AbA BcB stacking state of parallel-aligned bilayer H-MoTe2, biaxial strain ε = -4%, site order: bottom to top, uppercase = anion | DFT-LDA (remark: not checked against measurements) | theoretical band gap 0.54 eV
gas-phase reaction TaF4(OtBu) → TaF4(OH) + Me2C=CH2 | r2SCAN-D4//PBE0-D3(BJ) (remark: not checked against measurements) | reaction enthalpy at 298 K 86.5 kJ/mol
4H-SiC (space group P63mc), Ag incorporated on the Si sublattice, at the h site of Si, total magnetic moment 2 μ_B for q = -1 and 1 μ_B for q = -2 | DD-r2SCAN (remark: the spin is unsure; such barriers missed their lab check, and real ones can be far lower) | Marcus capture barrier (electron capture at charge -1) 0.98 eV
La-doped tetragonal (P42/nmc) HfO2 with La on 12.5% of cation sites and compensating vacancies on 3.12% of O sites, Hf28La4O62 SQS supercell, one configuration, matched to the polar phase's (111) plane at +2% biaxial strain, own lowest-energy orientation | r2SCAN+rVV10 (remark: the tetragonal cell is distorted, and is tetragonal only on average) | effective coordination number of La 7.5 | mean bond length of La 2.454 Å | effective coordination number of Hf 6.5 | mean bond length of Hf 2.134 Å | effective coordination number of O 3.3 | mean bond length of O 2.151 Å
amorphous In-Ga-Zn oxide (In:Ga:Zn = 1:3:6), O atom (bonded to 1 In and 3 Zn; 3.36 Å from the defect) at an O vacancy holding one H (charge +1; as H on metal; the missing O was bonded to 2 In, 1 Ga and 1 Zn; nearest metals In at 1.8 Å, Zn at 2.2 Å, Ga at 2.2 Å, In at 2.5 Å and Zn at 3.4 Å) | r2SCAN meta-GGA (remark: not checked against measurements; a learned potential made the glass; includes a lasting rearrangement of the glass; without the cell's charged background, about 0.2 eV higher per unit of positive charge; with the core hole its sign may differ) | initial-state O 1s binding-energy shift (relative to its element's mean in the defect-free film) -0.09 eV | initial-state O 1s binding-energy shift (relative to the same atom without the defect) 0.10 eV
gas-phase fragmentation [SiF3(OH)]⁺ → [SiF3]⁺ + OH | ωB97M-V//ωB97X-D3(BJ) (remark: not checked against measurements) | dissociation energy at 0 K 2.22 eV
SiO2 (amorphous, dried, strained exposed Si, 1.4 free OH/nm²), reaction SiH3Me → SiH2Me* + H* (opening one of the surface's Si-O bonds; SiH3Me = methylsilane), 1.45 nm² surface unit cell, gas-phase pressure of 10 Pa | transition-state theory on rev-vdW-DF2//r2SCAN+rVV10 (remark: this method missed its lab check on sticking probabilities; one patch of a glass that a learned potential made; the product can fall back, so it assumes a further step that takes 1 s; the slab has a lower form) | log10 of the net rate per site in s⁻¹, ignoring competing reactions (150 °C) -0.1 | log10 of the net rate per site in s⁻¹, ignoring competing reactions (250 °C) -0.1 | log10 of the net rate per site in s⁻¹, ignoring competing reactions (350 °C) -0.9 | log10 of the net rate per site in s⁻¹, ignoring competing reactions (450 °C) -2.4
appearance of Cl⁺ from gaseous HfCl3(O2CH) under electron impact (co-products: HfCl2(O2CH) + 2 e⁻) | ωB97M-V//ωB97X-D3(BJ) (remark: not checked against measurements) | thermochemical threshold energy at 0 K 18.17 eV
hexagonal TaN (space group P-6m2), Co hopping between interstitial positions | r2SCAN meta-GGA | Bader charge of Co (at the transition state) -0.11 e | magnetic moment of Co (at the transition state) 0.45 μB | relaxation volume (at the transition state) 19.9 Å³ | shortest Co-N distance (at the transition state) 1.72 Å | shortest Co-Ta distance (at the transition state) 2.00 Å
gas-phase dissociation SnMe2(iPr)⁺ → SnMe2 + iPr⁺ | ωB97M-V//ωB97X-D3(BJ) (remark: not checked against measurements) | dissociation energy at 0 K 2.37 eV
SiF4 adsorbed on bare InP(110), coverage 0.68 per nm², intact | rev-vdW-DF2//r2SCAN+rVV10 (remark: the same calculation in r2SCAN+rVV10 missed its lab check) | adsorption energy (negative if bound) -0.32 eV
otherwise H-covered Si(110), band of the umbrella of SiH3 bonded to Ge (one mode per cell) at the reacting site before the step SiH3* → SiH* + H2(g) (at two bonded surface atoms (Ge-SiH3 and Ge-H)), 1.3 nm² cell | DFT (PBEsol) | harmonic wavenumber 806 cm-1
amorphous InGaZnO4 quenched at 3 K/ps, Zn atom (bonded to 4 O; 3.80 Å from the defect) at an O vacancy (charge +2; the missing O was bonded to 2 In, 1 Ga and 1 Zn; nearest metals In at 2.4 Å, In at 2.5 Å, Zn at 2.5 Å, Ga at 2.9 Å and Ga at 3.4 Å) | HSE06 on r2SCAN geometries (remark: such values missed their lab check; a learned potential made the glass) | quadrupole coupling C_Q of ⁶⁷Zn 20.0 MHz
CrB-type CaSi | LAK (remark: not checked against measurements) | ballistic conductance per area (across the (001) plane) 0.260 ×10¹⁵ S/m² | ballistic conductance per area (across the (100) plane) 0.207 ×10¹⁵ S/m² | ballistic conductance per area (across the (010) plane) 0.140 ×10¹⁵ S/m² | ballistic conductance per area (across the (110) plane) 0.204 ×10¹⁵ S/m² | ballistic conductance per area (across the (101) plane) 0.244 ×10¹⁵ S/m² | ballistic conductance per area (across the (011) plane) 0.249 ×10¹⁵ S/m²
the gas-phase dissociative electron attachment e⁻ + WHF3 → WHF2⁻ + F | r2SCAN-D4//ωB97X-D3(BJ) (remark: not checked against measurements; a ground state's spin is unsure) | thermochemical threshold energy at 0 K 4.63 eV
pristine Ru(0001), full inhibitor layer of p-toluidine (bound by toluidine → C7H8N* + ½ H2), grafting density 1.9 molecules/nm², 1.57 nm² simulation cell | r2SCAN+rVV10 | mean length of the C-Ru bonds to the surface 2.29 Å | mean length of the N-Ru bonds to the surface 2.14 Å | mean Bader charge of a molecule's largest adsorbed fragment -0.75 e | change in the cell's dipole moment from the uninhibited surface (positive if its positive end points outward) 1.30 e Å
pristine Mo(110), reaction [O]* + MoCl5 → Cl* + [O]MoCl4 at a full inhibitor layer of butanoic acid (bound by nPrCOOH → C4H7O* + O* + ½ H2; 3.9 per nm²), supercell area of 1.54 nm² | optB88-vdW//r2SCAN+rVV10 (remark: not checked against measurements) | transition-state energy (relative to the separated reactants) -0.44 eV | reaction energy (from the separated reactants to the adsorbed products) -1.48 eV | reaction energy (from the separated reactants to the separated products) 0.03 eV
hydrogen interstitial defect in a-In-Ga-O, In/Ga = 1/2, sample-averaged value | HISS + transition-state theory with r2SCAN prefactors (remark: a learned potential made the glass; the activation energy is too high, to judge by measurements) | log10 of the defect's diffusivity in cm²/s (charge +1, at 100 °C) -21.1 | log10 of the defect's diffusivity in cm²/s (charge +1, at 200 °C) -16.9 | log10 of the defect's diffusivity in cm²/s (charge +1, at 300 °C) -14.1 | log10 of the defect's diffusivity in cm²/s (charge +1, at 400 °C) -12.2
V_W with a neighbouring H adatom in free-standing 1L 2H-WS2 | r2SCAN+rVV10 (remark: a lower bound, as the guest's own compounds aren't counted; not checked against measurements) | formation energy when neutral (W-rich, with H from H2 gas) 6.30 eV | formation energy when neutral (S-rich, with H from H2 gas) 3.75 eV
disordered RuO2 adlayer on Ru(0001) with surface OH coverage of 3.8 per nm² (model of native RuOx on Ru), reaction O-H* + SiMe3(NMe2) → O-SiMe3* + HNMe2 (SiMe3(NMe2) = (dimethylamino)trimethylsilane), 1.57 nm² surface unit cell, gas-phase pressure of 10 Pa | transition-state theory on rev-vdW-DF2//r2SCAN+rVV10 (remark: not checked against measurements; its electronic state is in doubt; one patch of a glass that a learned potential made; other bonds change too; with estimated vibrations) | Arrhenius activation energy of desorption of the gaseous product (250 °C) 1.20 eV | log10 of the rate constant of desorption of the gaseous product in s⁻¹ (250 °C) 6.9
pristine Cu(111), reaction Ru(dmbd)(CO)3 → Ru(CO)3* + dmbd* (Ru(dmbd)(CO)3 = tricarbonyl(2,3-dimethylbutadiene)ruthenium) at a full inhibitor layer of butylphosphonic acid (bound by BuPO3H2 → PC4H10O3* + ½ H2; 5.4 per nm²), 1.48 nm² surface unit cell, gas-phase pressure of 10 Pa | transition-state theory on r2SCAN+rVV10 (remark: not checked against measurements; a surface atom is drawn up, over an unknown barrier; from a constrained structure, not a true saddle; its electronic state is in doubt; the final products' energy is unknown; the top may be a constrained point on the way into the layer; with estimated vibrations) | log10 of the net rate per site in s⁻¹, ignoring competing reactions (150 °C) -45.5 | log10 of the net rate per site in s⁻¹, ignoring competing reactions (250 °C) -37.5 | log10 of the net rate per site in s⁻¹, ignoring competing reactions (350 °C) -32.0
the reaction Rh(MeCp)* + O* → Rh(cyclo[C(CH2)CHCHCHCH])* + OH* on Rh(211) | r2SCAN+rVV10//rev-vdW-DF2 (remark: the same calculation in rev-vdW-DF2 missed its lab check; the slab's lower magnetic state isn't used) | activation barrier from the separately adsorbed reactants 1.38 eV
bare β-Si3N4(0001), surface Si atom (bonded to 4 N; 0.6 Å below the adsorbate-free surface's top heavy atom) beside reacted WF6 (split into F4W (on N and Si) and 2 × F (on Si)), coverage 0.67 per nm² | r2SCAN ΔSCF on r2SCAN+rVV10 geometries (remark: its lab check passed, but had no case like this; the surface is metastable, as it has a lower form; other products may be lower) | core-level Si 2p3/2 binding energy (from the vacuum level of the adsorbate-free surface, calibrated to one measured line) 107.55 eV | core-level Si 2p3/2 binding-energy shift (relative to the substrate's own line) 0.74 eV | initial-state part of the Si 2p3/2 shift (relative to the substrate's own line) 0.99 eV | final-state (screening) part of the Si 2p3/2 shift (relative to the substrate's own line) -0.25 eV
the reactant complex of the gas-phase protolysis AlCl3 + (CH3)3CNH2 → Al((CH3)3CNH)Cl2 + HCl, singlet | PW6B95-D3(BJ)//ωB97X-D3(BJ) (remark: not checked against measurements) | enthalpy at 298 K relative to the separated reactants -172.6 kJ/mol
Pt (space group Fm-3m), free-standing 0.44 nm diameter [100] nanowire, 4 atoms per repeat | RPBE on rescaled PBEsol geometries (remark: this method missed its lab check on elements' work functions) | work function 4.80 eV
Si vacancy in the terminating Si layer of B20 RhSi(110), non-reconstructed surface, lowest-γ termination | DFT (PBEsol) (remark: the same calculation in r2SCAN missed its lab check on pure metals' adatoms) | migration barrier (along [001]) 1.78 eV | activation energy of diffusion, formation plus migration (along [001], stoichiometric crystal at 300 °C) 2.45 eV
tetragonal MoSi2 (space group I4/mmm), C11b structure, (110)[1-11] shear at a constant hydrostatic pressure of 4 GPa, other stress components relaxed, stress and strain relative to the hydrostatic state | DFT (PBEsol) | true shear stress (at 1.4% shear strain) 2.73 GPa | true shear stress (at 3.5% shear strain) 6.79 GPa | true shear stress (at 7% shear strain) 13.2 GPa | true shear stress (at 10.5% shear strain) 19.0 GPa | true shear stress (at 14% shear strain) 23.7 GPa | true shear stress (at 17.5% shear strain) 27.4 GPa
GaSb (space group F-43m), Tl on Ga's site at the coherent twin boundary on (111), a rotation twin, charge 0 | r2SCAN meta-GGA | Bader charge of Tl (on the site nearest the fault plane) 0.12 e | distance from Tl to its nearest atom (on the site nearest the fault plane) 2.827 Å | Bader charge of Tl (far from the fault) 0.11 e | distance from Tl to its nearest atom (far from the fault) 2.824 Å | relaxation volume (far from the fault) 14.9 Å³
C2H2 on Si-precovered Ir(111) (16.5 Si/nm²), A = 1.03 nm² | rev-vdW-DF2 (remark: the surface itself rearranges; the layer has a lower arrangement that the search missed; the layer is metastable) | shortest bond from adsorbate C to surface Si 1.91 Å | C-H bond length within the adsorbate 1.10 Å | C-C bond length within the adsorbate 1.52 Å
Σ33 (225)[1-10] symmetric tilt grain boundary in CsCl-type RuAl | r2SCAN meta-GGA (remark: not checked against measurements; a lower structure may exist) | grain boundary energy 1.4 J/m² | excess volume per area 0.43 Å
As on S's site in free-standing monolayer 1T-SnS2 | dielectric-dependent range-separated hybrid r2SCAN (remark: a further charge may be stable; a charge is only barely stable) | highest stable charge 2 e | lowest stable charge -1 e
gaseous NbCl5⁺, doublet, cation of: niobium pentachloride | ωB97X-D3(BJ) | Hirshfeld charge on the Nb atom 0.79 e | least positive Hirshfeld charge on one Cl atom -0.01 e | most positive Hirshfeld charge on one Cl atom 0.09 e | Hirshfeld spin population on the Nb atom 0.01 | lowest Hirshfeld spin population on one Cl atom 0.00 | highest Hirshfeld spin population on one Cl atom 0.50